crystal	symmetry	system	functional	remark	result
ScGe2TaO8	I-4m2	-	PBEsol	-	mean atomic volume 11 Å^3/atom
MoSi2-type Au2Al(100) slab	I4/mmm	6.7 Å film	r²SCAN	-	DOS within ~0.2 eV of EF 0.362 states/eV per atom
rocksalt GaN	-	ruthenium-on-gallium substitution, 1 in 16	LDA	doubtful: it includes the strain energy of another functional's geometry	ΔE_sub 2.3 eV
Bi2 O3(010) slab	Pbcn	10.4 Å film	HSE06	-	average nearest-neighbour interatomic distance 2.101 Å; film thickness t from the outermost nuclear positions 10.39 Å; minimum distance between any two atoms 2.045 Å
Cr1 Mo3	P4/mmm	-	PBEsol	-	bulk modulus 276 GPa
Sc2Pt3Al	R-3m	-	PBEsol	-	DOS within ~0.4 eV of EF 0.568 states/eV per atom
B1 Mn2	I4/mcm	oxygen-on-boron substitution, 25% O	PBEsol+U	-	DOS within ~0.4 eV of EF 0.897 states/eV per atom
O1 Ti6(100) slab	Cmmm	8.8 Å film	vdW-DF-cx	-	DOS within ~0.2 eV of EF 1.330 states/eV per atom
Ir3 Ti5	P6_3/mcm	neutral nitrogen at an interstitial site, 32-atom cell	r²SCAN	-	DOS within ~0.4 eV of EF 0.974 states/eV per atom
Pt1 S6 Sn1 Ti1	Cm	neutral platinum self-interstitial, 27-atom cell, from the pure elements	r²SCAN	doubtful: it includes the strain energy of another functional's geometry	formation enthalpy 1.1 eV
Ga4 Ge1 Si1 Te2	I-4	-	PBEsol	-	conduction-band effective mass 0.04 m₀
Bi1 Cd1 Sb1	P3m1	-	r²SCAN	-	theoretical band gap 0.0 eV